* Ca4In3Ge4 (space group C2/m): r2SCAN unscreened plasma energy of free electrons 2.76 eV, least unscreened plasma energy over polarisations 2.37 eV, lowest plasmon 12.81 eV, sunlight absorbed by an opaque piece 46 %, daylight through a 10 nm film 20 %, width of hyperbolic range 0.00 eV